With r²SCAN, we obtain for Zr2TiN in P63/mmc, no. 194 an E_form of -0.92 eV atom⁻¹.
Calculations on HfSbTe in C2/m with r²SCAN yield a total magnetic moment per atom of 0.00 μB per atom.
Calculations on ZnIn2GeP4 in I-42m (temperature: 300, grain: 20) with Boltzmann equation in PET-MAD, on a structure that the potential relaxed and DFT didn't yield a relative coherence contribution to the lattice thermal conductivity at room temperature (BTE, machine-learned potential) of 0.26 %, a four-phonon scattering rate normalized to the total rate for heat-carrying phonons at room temperature (BTE with MLP force constants) of 14.2 %, a phonon mean-free-path at a normalised accumulated thermal conductivity of 0.5 at room temperature (Peierls–Boltzmann equation, ML interatomic potential) of 312.8 nm, a MLIP lattice thermal conductivity in the a direction at room temperature from the phonon BTE of 27.67 W/mK, a MLIP-BTE κl ∥ b at room temperature of 27.67 W/mK and a c-axis phonon thermal conductivity κph at room temperature (Boltzmann transport equation, MLFF) of 26.79 W/mK.
Calculations on NaCa3RuO6 in R-3c, no. 167 (gap: HSE06, wavelength: 193, thickness: 500) with an independent-particle absorption spectrum (r2SCAN, shifted to HSE06's gap) yield a computed offset of the absorption edge above Eg of 0.03 eV, an index of refraction at 193 nm of 2.27 and a Δn(193 nm) of 0.173.
When FeAl3 (C2/m) is measured, the thermal conductivity is 7.95 W/(m K) (thin reaction layer between steel and cast Al). Calculations on FeAl3 in P42/mnm, no. 136 with Boltzmann equation in the hybrid HSE06 yield a relative weight of the Wigner coherence term in κ_lat at room temperature (BTE with the HSE06 hybrid functional) of 3.74 %, a lattice thermal conductivity anisotropy ratio κ_max/κ_min at room temperature (BTE, HSE06) of 1.24, a lattice thermal conductivity along the least conductive direction at room temperature (BTE, HSE06) of 8.92 W/mK, an average fractional linewidth Γ/ω at room temperature from the HSE06 phonon BTE of 0.97 % and a directionally averaged HSE06 κL at room temperature of 10.34 W/mK.
Calculations on Tm6Ni2Sn in Immm, no. 71 (wavelength: 633, thickness: 10) with PBEsol yield a spectrally averaged (400–700 nm) volume-normalised absorption of a small nanosphere in water of 17.1 μm² per μm³, a spectrally averaged (700–1350 nm) volume-normalised absorption of a small nanosphere in water of 5.3 μm² per μm³ and an average interband ε2 from 800 to 2500 nm of 42.6.
With phonons at Γ and the response to a field (r2SCAN), we obtain for InGa3Se4 in P63mc, no. 186 a static relative permittivity supplied to AMSET of 8.7 and an effective phonon energy for polar optical scattering of 29 meV.
Calculations on Cu2InBSe4 in I-4, no. 82 with r²SCAN yield a total magnetic moment per atom of 0.00 μB per atom.
With r²SCAN, we obtain for Hf2ZrGaN in Cmcm, no. 63 an incompressibility of 165 GPa.
Calculations on the Sr2BiTaO6(001) surface in C2/m, no. 12 with r²SCAN (remark: perhaps lowered by a distortion) yield a specific surface energy of 0.58 J/m^2.
With r²SCAN, we obtain for Ba5Sb2O2 in Ima2, no. 46 an E_form of -1.98 eV atom⁻¹.
Calculations on Cu3(AsO4)2 in P-1, no. 2 with an independent-particle absorption spectrum (r2SCAN+U) yield a photovoltaic efficiency limit for an absorber thickness of 100 nm of 10.4 %.
With r²SCAN, we obtain for the (20-21) surface of YNiIn in P-62m (no spin) a specific surface energy of 1.26 J/m^2.
With PBEsol, we obtain for LaPd2Ga3 in P6/mmm a computed bandgap of 0.00 eV.
With PBE0, we obtain for Lu2Zr2O7 in C2/m, no. 12 a computed minimum direct band gap of 6.71 eV, a calculated density of 6.14 g/cm³ and an energy relative to the most stable decomposition products of 104 meV per atom.
With r2SCAN+rVV10, we obtain for the (211) surface of N2O in Pnma a specific surface energy of 0.10 J/m^2.